Computed values

Ag2 Cd1 S1 Se1 Sn1 Te2 (Cm, no. 8) by DFT (r2SCAN) (remark: without LO-TO splitting) -> top optical phonon 294 cm⁻¹
Ti3VAl2C2 (P3m1) by hybrid DFT (HSE06) (remark: without LO-TO splitting) -> top optical phonon 687 cm⁻¹
H3 Na2 Rb1 (Immm, no. 71) by AFQMC -> cohesive energy 1.958 eV/atom
open-framework Si (Si24) (Cmcm, no. 63), (010) biaxial strain, ε = +1% by DFT (r2SCAN) -> energy relative to the unstrained cell 2.453 meV/atom, mean in-plane stress, positive in tension 1.779 GPa
Ir1 Mo2 Si3 (P4/mmm, no. 123), (110) biaxial strain, ε = +3% by DFT (r2SCAN) -> lattice constant a 2.996 Å, lattice constant c 9.286 Å, density 9.348 g/cm³, mean distance to the nearest neighbour 2.557 Å, shortest distance from Ir to its first shell of neighbours 2.585 Å, longest distance from Ir to its first shell of neighbours 2.693 Å
Ba2 S1 Te1 (R3̄m, no. 166), using the Pb₂STe cell parameters by M06-SX -> calculated band gap 1.7 eV
Ga1 O6 P1 Sr2 (Fm3̄m, no. 225) by DFT (r2SCAN) (remark: without LO-TO splitting) -> top optical phonon 818 cm⁻¹
Bi1 K1 S1 Te1 (R3m, no. 160) by DFT (PBEsol) -> lowest optical phonon at the zone centre (negative if imaginary) 70.71 cm⁻¹, mean electronic relative permittivity 9.975, mean lattice thermal conductivity at 300 K 1.591 W/(m K), lattice thermal conductivity across the c axis at 300 K 1.851 W/(m K), lattice thermal conductivity along the c axis at 300 K 1.073 W/(m K), mean lattice thermal conductivity at 300 K with a single isotope of each element 1.597 W/(m K)
Fe1 Ir2 Rh1 (I4̄m2, no. 119), 6 GPa by PBEsol+SOC -> calculated band gap 0.0 eV
Ge1 Si4 Sn3 (Cm, no. 8), uniaxial strain ∥ [100]: -3%, transverse dimensions constant by DFT (r2SCAN) -> energy relative to the unstrained cell 10.09 meV/atom, uniaxial stress, positive in tension -4.312 GPa
Cd5 Se2 Te3 (R3m, no. 160) by DFT (PBEsol) -> volume 32 Å³ per atom
Cl1 Co1 O6 Sr1 (P312, no. 149) by DD-RSH-CAM -> calculated band gap 6.0 eV